Simulation summary

At the DFT (r2SCAN) level, BeMg3Te4 (Cm, no. 8) (-1.5% uniaxial strain along [010]) shows an E_strain of 1.049 meV/atom and a uniaxial stress (tension positive) of -0.738 GPa. At the MACE-MPA-0 (machine-learned potential) level, Mo3Rh2Pt (P-6m2, no. 187) shows a volume of 15 Å³ per atom. At the rVV10 level, Au2P2Se3S (Cm, no. 8) shows a density of electronic states g(E) within roughly 0.4 eV on either side of the Fermi level of 0.222 states/eV per atom and a highest Γ-point phonon frequency of the simulation cell of 443.2 1/cm. At the DFT (r2SCAN) level, SrLaPt2Ga2 (P-3m1) shows a mass per unit volume of 8.896 g/cm^3, a nearest-neighbor distance averaged over all atoms of 2.778 Å, a unit-cell edge length a of 4.387 Å, a unit cell dimension c of 8.467 Å and an average La-site bond length (12 nearest neighbors) of 3.231 Å.